Computed values

* low-density a-InGaZnO$_{4}$ (ρ = 5.53 g/cm³), O atom (bonded to 1 In, 1 Ga and 2 Zn; 3.28 Å from the defect) at an O vacancy (charge 0; the missing O was bonded to 3 In; nearest metals In at 1.8 Å, In at 2.3 Å, In at 2.3 Å, Ga at 3.6 Å and Zn at 3.6 Å): LAK on r²SCAN geometries (remark: such values missed their lab check; a learned potential made the glass; the sign means little, as η is near 1) ¹⁷O quadrupolar coupling constant C_Q 1.89 MHz
* amorphous In-Ga oxide (In:Ga = 1:2), O atom (bonded to 1 In and 2 Ga; 3.19 Å from the defect) at an O vacancy (charge +2; the missing O was bonded to 1 In and 2 Ga; nearest metals Ga at 2.1 Å, In at 2.1 Å, Ga at 2.2 Å, Ga at 2.6 Å and Ga at 3.4 Å): r²SCAN (remark: such values missed their lab check; a learned potential made the glass; includes a lasting rearrangement of the glass) ¹⁷O quadrupolar coupling constant C_Q 4.42 MHz, quadrupole asymmetry parameter η 0.50
* a-In-Zn-O (cation ratio In:Zn = 1:3), O atom (bonded to 2 In and 2 Zn; 3.39 Å from the defect) at interstitial H (charge -1; as a hydroxyl; nearest metals In at 2.4 Å, Zn at 2.5 Å, Zn at 2.6 Å, Zn at 2.8 Å and Zn at 2.9 Å): r²SCAN (remark: such values missed their lab check; a learned potential made the glass; it may ionize in a larger cell; metals trap two of the electrons, and in HSE06 such forms are almost never as stable as charge +1; includes a lasting rearrangement of the glass) ¹⁷O quadrupolar coupling constant C_Q 1.59 MHz, quadrupole asymmetry parameter η 0.17
* amorphous InGaZnO_x (In/Ga/Zn molar ratio 3/1/2), O atom (bonded to 3 In at 2.04 to 2.12 Å), defect-free, quenched sample 5: r²SCAN (remark: such values missed their lab check; a learned potential made the glass) ¹⁷O quadrupolar coupling constant C_Q 3.70 MHz, quadrupole asymmetry parameter η 0.52